[HSE06 hybrid DFT] Si vacancy with added 3 H near the interface of HfO2/SiO2 on Si0.75Ge0.25(001) strained to Si, 3.1 Å into the Si0.75Ge0.25 from interface 1, the upper (001) face of Si0.75Ge0.25 against SiO2 (remark: one site in one model; the defect moves or rebonds away from this site; an unsure charge correction; not checked against measurements): binding energy (positive if bound) relative to 3 free H atoms (Fermi level at the VBM of Si0.75Ge0.25) = 7.14 eV, binding energy (positive if bound) relative to 3 free H atoms (Fermi level at mid-gap of Si0.75Ge0.25) = 5.27 eV, binding energy (positive if bound) relative to 3 free H atoms (Fermi level at the CBM of Si0.75Ge0.25) = 3.70 eV
[HISS] Ga vacancy with added 3 H near the interface of amorphous Al2O3 on amorphous InGa3Zn2O8, 2.2 Å into the amorphous InGa3Zn2O8 from interface 1 (remark: one site in one model; includes a wider rearrangement of the stack; not checked against measurements): total binding energy with respect to 3 isolated H atoms (positive = stable), with the charge state held at +2 = 14.24 eV, total binding energy with respect to 3 isolated H atoms (positive = stable), with the charge state held at +1 = 13.28 eV, total binding energy with respect to 3 isolated H atoms (positive = stable), with the charge state held at 0 = 13.62 eV, Eb relative to 3 free H atoms (positive if bound), EF at the VBM of a-InGa3Zn2O8 = 15.65 eV, passivation energy gain relative to 3 free H atoms (positive = bound), for a midgap Fermi level in a-InGa3Zn2O8 = 13.62 eV